Relaxed structures from a DFT study of these cases:
- MoF6 adsorbed on a full inhibitor layer of ethanol (bound by EtOH → C2H5O* + ½ H2; 5.9 per nm²) on bare Mo(110)
- the reaction MoF6 → MoF4* + F* + F* at a full inhibitor layer of ethanol (bound by EtOH → C2H5O* + ½ H2; 5.9 per nm²) on bare Mo(110)
- MoF6 adsorbed on a full inhibitor layer of ethanol (bound by EtOH → C2H5O* + ½ H2; 5.9 per nm²), less one molecule per cell, on bare Mo(110)
- the reaction MoF6 → MoF4* + F* + F* at a full inhibitor layer of ethanol (bound by EtOH → C2H5O* + ½ H2; 5.9 per nm²), less one molecule per cell, on bare Mo(110)

They can include metastable forms and reference structures, such as a clean host or a free molecule. Learned potentials proposed many of the starting structures, and made any amorphous part.

A slab (C18F6H45Mo89O9), relaxed in r2SCAN+rVV10 with the first 44 atoms held:
167
Lattice="12.9631 0 0 -6.1003 11.8623 0 0 0 27.5" pbc="T T F"
Mo 6.482 0 6
Mo 9.15 0.539 6
Mo 11.819 1.078 6
Mo 1.525 1.618 6
Mo 4.194 2.157 6
Mo 6.863 2.696 6
Mo 9.532 3.235 6
Mo -0.762 3.774 6
Mo 1.906 4.314 6
Mo 4.575 4.853 6
Mo 7.244 5.392 6
Mo -3.05 5.931 6
Mo -0.381 6.47 6
Mo 2.288 7.01 6
Mo 4.957 7.549 6
Mo 7.625 8.088 6
Mo -2.669 8.627 6
Mo 0 9.166 6
Mo 2.669 9.706 6
Mo 5.338 10.245 6
Mo -4.957 10.784 6
Mo -2.288 11.323 6
Mo 0 0 8.223
Mo 2.669 0.539 8.223
Mo 5.338 1.078 8.223
Mo 8.007 1.618 8.223
Mo 10.676 2.157 8.223
Mo 0.381 2.696 8.223
Mo 3.05 3.235 8.223
Mo 5.719 3.774 8.223
Mo 8.388 4.314 8.223
Mo -1.906 4.853 8.223
Mo 0.763 5.392 8.223
Mo 3.431 5.931 8.223
Mo 6.1 6.47 8.223
Mo 8.769 7.01 8.223
Mo -1.525 7.549 8.223
Mo 1.144 8.088 8.223
Mo 3.813 8.627 8.223
Mo 6.482 9.166 8.223
Mo -3.813 9.706 8.223
Mo -1.144 10.245 8.223
Mo 1.525 10.784 8.223
Mo 4.194 11.323 8.223
Mo 1.532 1.609 10.445
Mo 4.189 2.168 10.448
Mo 9.543 3.212 10.443
Mo 4.578 4.872 10.443
Mo -2.687 8.626 10.418
Mo 2.68 9.719 10.434
Mo -4.978 10.768 10.448
Mo 9.154 0.533 10.469
Mo 11.829 1.067 10.455
Mo 6.871 2.695 10.458
Mo -0.738 3.787 10.461
Mo 1.893 4.305 10.454
Mo 7.267 5.404 10.454
Mo 9.904 5.929 10.467
Mo -0.38 6.485 10.457
Mo 2.274 7.004 10.484
Mo 4.948 7.554 10.472
Mo 7.606 8.067 10.514
Mo 0.01 9.169 10.474
Mo 5.321 10.243 10.468
Mo -2.261 11.345 10.464
Mo 0.394 11.861 10.465
Mo 5.743 3.74 12.526
Mo -1.947 4.89 12.501
Mo 0.03 0.108 12.612
Mo 2.577 0.481 12.587
Mo 7.976 1.66 12.592
Mo 10.642 2.252 12.586
Mo 3.145 3.218 12.582
Mo 3.407 5.808 12.59
Mo -1.53 7.534 12.626
Mo 1.196 8.11 12.564
Mo 6.499 9.17 12.648
Mo -3.726 9.774 12.566
Mo -1.195 10.193 12.579
Mo 4.166 11.192 12.633
Mo 5.412 1.109 12.746
Mo 0.273 2.698 12.657
Mo 8.317 4.385 12.735
Mo 6.091 6.392 12.731
Mo 8.846 7.078 12.72
Mo 3.845 8.544 12.656
Mo 1.579 10.831 12.654
Mo 0.814 5.343 12.793
O 0.04 7.07 14.034
O 3.566 1.602 14.059
O 9.092 2.625 14.117
O 4.462 6.868 14.099
O 8.115 8.811 14.078
O -0.132 11.298 14.07
O 7.754 5.954 14.158
O 5.748 11.114 14.17
O 0.527 3.953 14.369
H -1.381 3.596 15.07
H -4.887 10.495 15.231
H 11.498 0.957 15.255
H 9.296 1.052 15.401
C 3.17 1.574 15.446
C -0.431 4.024 15.432
C -0.104 7.46 15.428
H -0.314 8.529 15.43
C -4.783 9.419 15.398
H -2.656 9.376 15.45
C 5.756 11.798 15.436
H 2.077 1.638 15.462
H 6.949 1.914 15.541
C 9.076 2.121 15.468
C 4.381 6.435 15.476
C -0.237 11.186 15.513
H 5.101 5.621 15.6
H 3.386 6.015 15.627
C 7.869 5.981 15.595
H -2.966 6.232 15.632
H 1.439 9.845 15.611
H 9.471 4.557 15.692
H -0.617 5.07 15.679
H 1.991 7.634 15.721
H -1.045 10.487 15.741
H 12.894 0.025 15.777
H 3.421 3.673 15.78
H -0.978 6.952 15.836
H 5.575 0.304 15.899
H 3.462 0.606 15.862
H 7.635 6.993 15.925
H 9.891 2.601 16.022
H 7.099 5.312 15.99
C 9.241 5.562 16.044
H 7.311 9.074 15.966
H 1.818 11.511 16.047
C 7.75 2.347 16.146
H 4.872 2.715 16.126
C -3.493 9.127 16.107
C 1.061 10.733 16.125
H 3.937 10.839 16.051
C 3.781 2.729 16.199
H 1.322 6.063 16.215
C 1.142 7.141 16.198
H 3.94 8.39 16.235
H 7.538 3.407 16.273
H 5.654 7.966 16.269
C 4.646 7.578 16.413
H -3.397 8.091 16.414
H 0.181 2.229 16.464
C 4.915 11.091 16.469
C 0.047 3.293 16.663
H 5.388 10.172 16.809
H 0.995 3.708 17.011
H -3.422 9.734 17.012
H 7.75 1.877 17.132
H 9.315 5.591 17.132
H 1.053 7.492 17.225
H 0.907 10.483 17.177
H 3.5 2.683 17.253
H 4.769 11.738 17.338
H -0.681 3.418 17.468
H 4.545 7.252 17.451
F -1.219 6.019 17.945
F -1.138 8.669 17.853
F -3.286 7.409 18.776
Mo -1.459 7.397 19.23
F 0.381 7.371 19.554
F -1.718 8.786 20.431
F -1.76 6.117 20.537

A slab (C18F6H45Mo89O9), relaxed in r2SCAN+rVV10 with the first 44 atoms held:
167
Lattice="12.9631 0 0 -6.1003 11.8623 0 0 0 27.5" pbc="T T F"
Mo 6.482 0 6
Mo 9.15 0.539 6
Mo 11.819 1.078 6
Mo 1.525 1.618 6
Mo 4.194 2.157 6
Mo 6.863 2.696 6
Mo 9.532 3.235 6
Mo -0.762 3.774 6
Mo 1.906 4.314 6
Mo 4.575 4.853 6
Mo 7.244 5.392 6
Mo -3.05 5.931 6
Mo -0.381 6.47 6
Mo 2.288 7.01 6
Mo 4.957 7.549 6
Mo 7.625 8.088 6
Mo -2.669 8.627 6
Mo 0 9.166 6
Mo 2.669 9.706 6
Mo 5.338 10.245 6
Mo -4.957 10.784 6
Mo -2.288 11.323 6
Mo 0 0 8.223
Mo 2.669 0.539 8.223
Mo 5.338 1.078 8.223
Mo 8.007 1.618 8.223
Mo 10.676 2.157 8.223
Mo 0.381 2.696 8.223
Mo 3.05 3.235 8.223
Mo 5.719 3.774 8.223
Mo 8.388 4.314 8.223
Mo -1.906 4.853 8.223
Mo 0.763 5.392 8.223
Mo 3.431 5.931 8.223
Mo 6.1 6.47 8.223
Mo 8.769 7.01 8.223
Mo -1.525 7.549 8.223
Mo 1.144 8.088 8.223
Mo 3.813 8.627 8.223
Mo 6.482 9.166 8.223
Mo -3.813 9.706 8.223
Mo -1.144 10.245 8.223
Mo 1.525 10.784 8.223
Mo 4.194 11.323 8.223
Mo 4.192 2.167 10.449
Mo 6.872 2.698 10.449
Mo 9.541 3.22 10.437
Mo 1.894 4.306 10.45
Mo 4.577 4.875 10.44
Mo -2.689 8.622 10.424
Mo 2.681 9.715 10.42
Mo -4.961 10.77 10.427
Mo 9.175 0.542 10.494
Mo 11.839 1.071 10.472
Mo 1.536 1.604 10.451
Mo -0.746 3.782 10.468
Mo 7.275 5.404 10.452
Mo 9.911 5.926 10.46
Mo -0.379 6.491 10.463
Mo 2.271 7.004 10.491
Mo 4.946 7.558 10.465
Mo 7.61 8.069 10.501
Mo 0.008 9.167 10.476
Mo 5.325 10.244 10.466
Mo -2.264 11.344 10.468
Mo 0.395 11.859 10.455
Mo 5.741 3.753 12.512
Mo -1.942 4.848 12.494
Mo 0 0.1 12.6
Mo 2.552 0.501 12.587
Mo 7.951 1.657 12.57
Mo 0.348 2.802 12.638
Mo 3.148 3.231 12.587
Mo 3.415 5.831 12.587
Mo -1.529 7.542 12.641
Mo 1.205 8.135 12.567
Mo 6.541 9.164 12.587
Mo -3.743 9.779 12.578
Mo -1.206 10.187 12.574
Mo 4.103 11.193 12.634
Mo 10.686 2.244 12.732
Mo 8.369 4.356 12.712
Mo 6.076 6.374 12.724
Mo 8.845 7.072 12.717
Mo 3.884 8.606 12.663
Mo 1.544 10.832 12.652
Mo 5.406 1.11 12.752
Mo 0.819 5.36 12.828
O 11.323 0.527 14.029
O 0.075 7.063 14.033
O 3.576 1.612 14.062
O 7.723 5.924 14.121
O 4.457 6.924 14.098
O 8.135 8.745 14.058
O -0.144 11.283 14.065
O 9.014 2.587 14.153
O 0.569 3.97 14.434
H -1.267 3.342 15.137
C 11.751 0.491 15.411
H -0.129 0.658 15.412
H 9.21 1.013 15.433
H 6.813 1.852 15.434
C -0.209 7.397 15.42
H -0.443 8.458 15.437
H -3.236 10.522 15.412
H 2.119 1.617 15.498
C 3.212 1.658 15.456
C 8.941 2.071 15.496
C -0.422 3.972 15.463
H 9.506 4.594 15.535
C 4.275 6.55 15.482
C 8.314 8.918 15.491
H 1.387 9.731 15.545
H 5.698 10.217 15.478
H -4.917 11.055 15.524
C -0.261 11.105 15.502
H 3.248 3.792 15.639
H -0.826 4.982 15.583
C 7.713 5.766 15.555
H 3.268 6.134 15.569
H 4.982 5.746 15.7
H -1.117 6.865 15.709
H -1.078 10.406 15.692
H 6.997 4.966 15.758
H -3.905 8.192 15.811
H 5.568 0.209 15.93
H 3.604 0.764 15.946
H 11.301 1.334 15.934
C -4.206 10.303 15.865
H 4.803 3.011 15.988
H -3.202 6.284 15.965
H 7.327 6.681 16.002
H 7.361 8.681 15.967
H 1.808 11.367 16.04
C 7.579 2.221 16.122
H 9.694 2.592 16.097
C 3.72 2.922 16.103
C 9.083 5.439 16.082
H 1.813 7.66 16.06
H 3.799 8.546 16.108
C 1.03 10.605 16.096
H 4.204 10.918 16.096
C 5.288 11.047 16.058
H 1.196 6.012 16.264
C 0.938 7.069 16.328
H 7.353 3.256 16.363
C 4.458 7.726 16.402
H 5.485 8.09 16.383
H 0.465 2.442 16.712
C 0.126 3.476 16.782
H 7.537 1.642 17.048
H -4.099 10.361 16.951
H 0.965 4.087 17.116
H 9.036 5.204 17.146
F -1.98 8.85 17.108
H 0.875 10.322 17.14
H 5.686 11.001 17.075
H 3.479 2.917 17.169
H 0.659 7.3 17.358
H 4.218 7.44 17.428
H -0.652 3.539 17.547
F -1.711 6.433 18.131
F 8.897 7.651 18.209
Mo -2.329 8.086 18.821
F -0.572 8.527 19.296
F -2.966 9.754 19.368
F -2.664 7.328 20.477

A slab (C18H45Mo88O9), relaxed in r2SCAN+rVV10 with the first 44 atoms held:
160
Lattice="12.9631 0 0 -6.1003 11.8623 0 0 0 25" pbc="T T F"
Mo 6.482 0 6
Mo 9.15 0.539 6
Mo 11.819 1.078 6
Mo 1.525 1.618 6
Mo 4.194 2.157 6
Mo 6.863 2.696 6
Mo 9.532 3.235 6
Mo -0.762 3.774 6
Mo 1.906 4.314 6
Mo 4.575 4.853 6
Mo 7.244 5.392 6
Mo -3.05 5.931 6
Mo -0.381 6.47 6
Mo 2.288 7.01 6
Mo 4.957 7.549 6
Mo 7.625 8.088 6
Mo -2.669 8.627 6
Mo 0 9.166 6
Mo 2.669 9.706 6
Mo 5.338 10.245 6
Mo -4.957 10.784 6
Mo -2.288 11.323 6
Mo 0 0 8.223
Mo 2.669 0.539 8.223
Mo 5.338 1.078 8.223
Mo 8.007 1.618 8.223
Mo 10.676 2.157 8.223
Mo 0.381 2.696 8.223
Mo 3.05 3.235 8.223
Mo 5.719 3.774 8.223
Mo 8.388 4.314 8.223
Mo -1.906 4.853 8.223
Mo 0.763 5.392 8.223
Mo 3.431 5.931 8.223
Mo 6.1 6.47 8.223
Mo 8.769 7.01 8.223
Mo -1.525 7.549 8.223
Mo 1.144 8.088 8.223
Mo 3.813 8.627 8.223
Mo 6.482 9.166 8.223
Mo -3.813 9.706 8.223
Mo -1.144 10.245 8.223
Mo 1.525 10.784 8.223
Mo 4.194 11.323 8.223
Mo 4.193 2.166 10.449
Mo 6.872 2.696 10.445
Mo 9.541 3.22 10.437
Mo 4.577 4.876 10.438
Mo -2.69 8.623 10.423
Mo 2.679 9.712 10.426
Mo -4.96 10.772 10.427
Mo 9.176 0.541 10.493
Mo 11.837 1.073 10.469
Mo 1.536 1.607 10.451
Mo -0.746 3.783 10.464
Mo 1.894 4.308 10.451
Mo 7.274 5.404 10.454
Mo 9.911 5.927 10.455
Mo -0.377 6.491 10.46
Mo 2.269 7.003 10.495
Mo 4.947 7.557 10.464
Mo 7.611 8.069 10.499
Mo 0.005 9.165 10.476
Mo 5.327 10.243 10.469
Mo -2.264 11.345 10.469
Mo 0.394 11.86 10.456
Mo 5.743 3.751 12.513
Mo -1.942 4.848 12.491
Mo 0.005 0.103 12.598
Mo 2.55 0.501 12.588
Mo 7.955 1.657 12.574
Mo 0.349 2.803 12.632
Mo 3.149 3.238 12.586
Mo 3.413 5.83 12.588
Mo -1.536 7.534 12.643
Mo 1.196 8.136 12.573
Mo 6.54 9.163 12.584
Mo -3.745 9.779 12.585
Mo -1.211 10.19 12.576
Mo 4.104 11.193 12.637
Mo 10.692 2.244 12.731
Mo 8.356 4.352 12.696
Mo 6.074 6.381 12.72
Mo 8.863 7.074 12.72
Mo 3.884 8.609 12.663
Mo 1.544 10.834 12.651
Mo 5.409 1.116 12.753
Mo 0.808 5.367 12.829
O 11.325 0.521 14.045
O 3.574 1.615 14.07
O 7.733 5.92 14.13
O 4.449 6.914 14.111
O 0.036 7.097 14.086
O 8.148 8.744 14.099
O -0.155 11.282 14.088
O 9.025 2.573 14.176
O 0.585 3.958 14.458
H -1.247 3.294 15.139
C 11.783 0.473 15.406
H -0.096 0.645 15.387
H 9.227 0.98 15.43
H 5.733 10.199 15.445
H -3.192 10.499 15.407
H 2.121 1.625 15.502
C 3.215 1.665 15.454
H 6.836 1.868 15.455
C 8.968 2.042 15.502
C -0.411 3.935 15.467
C 7.667 5.737 15.543
C 4.251 6.553 15.484
C -0.249 7.384 15.46
H -0.493 8.448 15.525
C 8.359 8.89 15.509
H 1.378 9.705 15.528
C -0.247 11.107 15.51
H 3.264 3.799 15.623
H 9.468 4.574 15.597
H -0.841 4.936 15.59
H 3.243 6.14 15.571
H -4.852 11.031 15.623
H 6.956 4.921 15.713
H 4.952 5.749 15.726
H -1.153 6.83 15.735
H -1.069 10.412 15.713
H -3.856 8.148 15.802
H 3.608 0.773 15.949
C -4.133 10.265 15.91
H 5.592 0.207 15.957
H 11.343 1.307 15.955
H 4.809 3.014 15.991
H 9.701 6.255 16.042
H 7.245 6.639 15.992
H 7.418 8.655 16.016
H 1.84 11.34 15.971
H 9.735 2.544 16.105
C 3.725 2.931 16.101
C 9.018 5.41 16.134
H 1.772 7.644 16.119
H 3.775 8.561 16.067
C 1.054 10.593 16.077
H 4.261 10.888 16.121
C 5.343 11.02 16.052
C 7.613 2.196 16.152
H 1.178 5.983 16.235
H 7.407 3.228 16.426
C 0.905 7.031 16.36
C 4.427 7.745 16.389
H 5.454 8.111 16.362
H 0.507 2.415 16.701
C 0.139 3.438 16.79
H -3.985 10.299 16.995
H 7.566 1.586 17.059
H 0.963 4.063 17.137
H 0.94 10.342 17.136
H 5.773 10.965 17.056
H 3.473 2.937 17.165
H 8.917 5.147 17.19
H 0.634 7.205 17.405
H 4.178 7.48 17.42
H -0.648 3.454 17.55

A slab (C18H45Mo88O9), relaxed in r2SCAN+rVV10 with the first 44 atoms held:
160
Lattice="12.9631 0 0 -6.1003 11.8623 0 0 0 25" pbc="T T F"
Mo 6.482 0 6
Mo 9.15 0.539 6
Mo 11.819 1.078 6
Mo 1.525 1.618 6
Mo 4.194 2.157 6
Mo 6.863 2.696 6
Mo 9.532 3.235 6
Mo -0.762 3.774 6
Mo 1.906 4.314 6
Mo 4.575 4.853 6
Mo 7.244 5.392 6
Mo -3.05 5.931 6
Mo -0.381 6.47 6
Mo 2.288 7.01 6
Mo 4.957 7.549 6
Mo 7.625 8.088 6
Mo -2.669 8.627 6
Mo 0 9.166 6
Mo 2.669 9.706 6
Mo 5.338 10.245 6
Mo -4.957 10.784 6
Mo -2.288 11.323 6
Mo 0 0 8.223
Mo 2.669 0.539 8.223
Mo 5.338 1.078 8.223
Mo 8.007 1.618 8.223
Mo 10.676 2.157 8.223
Mo 0.381 2.696 8.223
Mo 3.05 3.235 8.223
Mo 5.719 3.774 8.223
Mo 8.388 4.314 8.223
Mo -1.906 4.853 8.223
Mo 0.763 5.392 8.223
Mo 3.431 5.931 8.223
Mo 6.1 6.47 8.223
Mo 8.769 7.01 8.223
Mo -1.525 7.549 8.223
Mo 1.144 8.088 8.223
Mo 3.813 8.627 8.223
Mo 6.482 9.166 8.223
Mo -3.813 9.706 8.223
Mo -1.144 10.245 8.223
Mo 1.525 10.784 8.223
Mo 4.194 11.323 8.223
Mo 4.187 2.166 10.448
Mo 9.541 3.214 10.442
Mo 4.577 4.871 10.44
Mo 7.264 5.402 10.448
Mo -2.682 8.628 10.421
Mo 2.682 9.724 10.438
Mo -4.971 10.772 10.442
Mo 6.495 0 10.464
Mo 9.156 0.532 10.475
Mo 11.827 1.064 10.461
Mo 1.529 1.607 10.451
Mo 6.871 2.694 10.453
Mo -0.739 3.787 10.456
Mo 1.893 4.307 10.458
Mo 9.906 5.935 10.465
Mo -0.374 6.485 10.454
Mo 2.273 7.002 10.488
Mo 4.944 7.554 10.46
Mo 7.608 8.072 10.507
Mo 0.012 9.169 10.477
Mo 5.327 10.246 10.472
Mo -2.263 11.342 10.468
Mo 5.745 3.743 12.527
Mo -1.936 4.894 12.493
Mo 0.018 0.107 12.636
Mo 2.565 0.475 12.593
Mo 7.974 1.659 12.595
Mo 10.637 2.266 12.587
Mo 0.271 2.704 12.65
Mo 3.148 3.224 12.58
Mo 3.414 5.815 12.585
Mo -1.52 7.527 12.637
Mo 1.203 8.119 12.573
Mo 3.858 8.572 12.649
Mo 6.535 9.141 12.589
Mo -3.731 9.768 12.585
Mo -1.199 10.193 12.579
Mo 5.413 1.117 12.739
Mo 8.311 4.378 12.731
Mo 6.104 6.376 12.721
Mo 8.873 7.072 12.71
Mo 1.583 10.834 12.658
Mo 4.173 11.199 12.664
Mo 0.8 5.346 12.795
O 3.553 1.605 14.07
O 9.076 2.642 14.131
O 4.465 6.912 14.076
O 0.057 7.112 14.099
O 8.087 8.862 14.137
O -0.142 11.307 14.074
O 7.754 5.971 14.159
O 5.704 11.253 14.253
O 0.535 3.949 14.4
H -1.368 3.534 15.077
H -4.811 10.599 15.213
H 11.492 1.142 15.284
H 9.267 1.087 15.429
C 3.143 1.621 15.443
H 2.05 1.684 15.449
C -0.444 4.023 15.426
C -4.803 9.521 15.415
C 11.847 0.12 15.473
H 6.917 1.964 15.525
C 9.045 2.157 15.477
C 4.337 6.597 15.468
C -0.167 7.483 15.463
H -0.369 8.557 15.479
H -2.696 9.211 15.522
C -0.268 11.232 15.503
H -0.695 5.071 15.613
C 7.813 6.017 15.584
H 3.335 6.189 15.623
H 3.394 3.73 15.714
H 9.445 4.631 15.739
H 5.051 5.8 15.697
H -3.033 6.316 15.677
H 1.383 9.862 15.666
H -1.09 10.549 15.735
H -0.068 0.212 15.788
H -1.078 6.98 15.806
H 5.551 0.36 15.871
H 3.43 0.667 15.899
H 7.544 7.03 15.896
H 9.855 2.641 16.039
H 7.048 5.333 15.966
H 1.885 7.698 16.024
H 3.875 8.619 16.009
H 7.252 9.278 15.977
H 1.797 11.538 15.996
C 7.712 2.387 16.144
H 4.836 2.785 16.112
C 9.183 5.631 16.082
H 5.581 8.208 16.132
C 1.026 10.782 16.135
C 3.745 2.801 16.17
C -3.559 9.157 16.191
H 3.944 11.049 16.181
H 7.501 3.448 16.269
H 1.232 6.073 16.285
C 1.006 7.139 16.343
C 4.572 7.829 16.299
H 0.241 2.312 16.549
H -3.605 8.155 16.615
C 4.935 11.311 16.56
C 0.043 3.373 16.704
H 5.413 10.395 16.906
H -3.419 9.869 17.01
H 7.698 1.91 17.128
H 0.964 3.845 17.054
H 3.446 2.787 17.222
H 9.217 5.655 17.175
H 0.89 10.609 17.207
H 10.919 0.121 17.415
H 0.785 7.397 17.382
H 4.445 7.616 17.363
H -0.714 3.471 17.488

A slab (C18F6H45Mo89O9, net moment 1 μB), relaxed in r2SCAN+rVV10 with the first 44 atoms held:
167
Lattice="12.9631 0 0 -6.1003 11.8623 0 0 0 27.5" pbc="T T F"
Mo 6.482 0 6
Mo 9.15 0.539 6
Mo 11.819 1.078 6
Mo 1.525 1.618 6
Mo 4.194 2.157 6
Mo 6.863 2.696 6
Mo 9.532 3.235 6
Mo -0.762 3.774 6
Mo 1.906 4.314 6
Mo 4.575 4.853 6
Mo 7.244 5.392 6
Mo -3.05 5.931 6
Mo -0.381 6.47 6
Mo 2.288 7.01 6
Mo 4.957 7.549 6
Mo 7.625 8.088 6
Mo -2.669 8.627 6
Mo 0 9.166 6
Mo 2.669 9.706 6
Mo 5.338 10.245 6
Mo -4.957 10.784 6
Mo -2.288 11.323 6
Mo 0 0 8.223
Mo 2.669 0.539 8.223
Mo 5.338 1.078 8.223
Mo 8.007 1.618 8.223
Mo 10.676 2.157 8.223
Mo 0.381 2.696 8.223
Mo 3.05 3.235 8.223
Mo 5.719 3.774 8.223
Mo 8.388 4.314 8.223
Mo -1.906 4.853 8.223
Mo 0.763 5.392 8.223
Mo 3.431 5.931 8.223
Mo 6.1 6.47 8.223
Mo 8.769 7.01 8.223
Mo -1.525 7.549 8.223
Mo 1.144 8.088 8.223
Mo 3.813 8.627 8.223
Mo 6.482 9.166 8.223
Mo -3.813 9.706 8.223
Mo -1.144 10.245 8.223
Mo 1.525 10.784 8.223
Mo 4.194 11.323 8.223
Mo 6.873 2.699 10.45
Mo 9.542 3.218 10.436
Mo 1.894 4.306 10.448
Mo 4.577 4.876 10.44
Mo -2.69 8.622 10.424
Mo 2.681 9.716 10.419
Mo -4.961 10.771 10.427
Mo 9.175 0.541 10.495
Mo 11.839 1.071 10.472
Mo 1.536 1.604 10.452
Mo 4.193 2.167 10.45
Mo -0.746 3.781 10.469
Mo 7.275 5.404 10.454
Mo 9.911 5.925 10.459
Mo -0.379 6.491 10.463
Mo 2.271 7.004 10.491
Mo 4.945 7.557 10.465
Mo 7.61 8.069 10.502
Mo 0.007 9.168 10.476
Mo 5.325 10.244 10.467
Mo -2.264 11.345 10.468
Mo 0.395 11.86 10.456
Mo 5.74 3.753 12.513
Mo -1.946 4.845 12.496
Mo -0.002 0.1 12.6
Mo 2.551 0.503 12.588
Mo 7.949 1.657 12.571
Mo 0.347 2.8 12.64
Mo 3.147 3.233 12.587
Mo 3.412 5.83 12.587
Mo -1.531 7.544 12.638
Mo 1.204 8.136 12.565
Mo 6.541 9.164 12.589
Mo -3.743 9.779 12.576
Mo -1.206 10.19 12.574
Mo 4.102 11.191 12.635
Mo 10.68 2.244 12.735
Mo 8.377 4.355 12.715
Mo 6.075 6.378 12.721
Mo 8.845 7.069 12.718
Mo 3.884 8.606 12.663
Mo 1.542 10.83 12.654
Mo 5.403 1.112 12.753
Mo 0.821 5.357 12.826
O 11.32 0.529 14.026
O 0.069 7.056 14.017
O 3.573 1.618 14.061
O 7.718 5.919 14.118
O 4.454 6.924 14.094
O 8.137 8.741 14.051
O -0.146 11.288 14.066
O 9.01 2.58 14.158
O 0.559 3.972 14.43
H -1.275 3.346 15.142
C 11.752 0.499 15.408
H -0.129 0.673 15.406
H 9.192 0.998 15.434
H 6.8 1.852 15.438
C -0.208 7.395 15.408
H -0.444 8.455 15.418
H -3.255 10.54 15.401
H 2.112 1.639 15.494
C 3.205 1.676 15.456
C 8.931 2.058 15.5
C -0.43 3.978 15.464
H 9.493 4.578 15.544
C 4.277 6.561 15.483
C 8.322 8.911 15.487
H 1.377 9.734 15.529
H 5.706 10.226 15.477
H -4.945 11.043 15.528
C -0.283 11.092 15.502
H 3.254 3.811 15.615
H -0.832 4.988 15.582
C 7.705 5.759 15.556
H 3.273 6.144 15.576
H 4.989 5.763 15.706
H -1.111 6.862 15.705
H -1.103 10.391 15.669
H 6.986 4.961 15.755
H -3.884 8.197 15.8
H 5.538 0.19 15.939
H 11.298 1.341 15.93
C -4.218 10.303 15.86
H 3.593 0.784 15.951
H 4.8 3.023 15.989
H -3.21 6.272 15.96
H 7.323 6.676 16.002
H 1.82 7.662 16.022
H 7.376 8.659 15.967
C 7.569 2.215 16.125
H 9.685 2.572 16.105
C 3.715 2.943 16.093
C 9.073 5.43 16.082
H 3.805 8.567 16.078
C 0.998 10.581 16.107
H 4.214 10.923 16.108
C 5.297 11.055 16.059
H 1.769 11.351 16.11
H 1.2 6.017 16.257
C 0.947 7.076 16.309
H 7.351 3.252 16.368
C 4.459 7.748 16.388
H 5.488 8.108 16.372
H 0.452 2.451 16.723
C 0.122 3.489 16.785
H -4.103 10.355 16.946
H 7.522 1.637 17.051
H 0.967 4.098 17.108
H 9.028 5.209 17.149
F -1.975 8.846 17.059
H 0.814 10.249 17.133
H 5.704 11.011 17.072
H 3.464 2.953 17.156
H 0.676 7.324 17.337
H 4.21 7.477 17.416
H -0.651 3.568 17.553
F -1.679 6.398 17.982
F 8.853 7.669 18.169
Mo -2.315 8.021 18.751
F -0.529 8.475 19.206
F -2.907 9.7 19.308
F -2.615 7.075 20.306
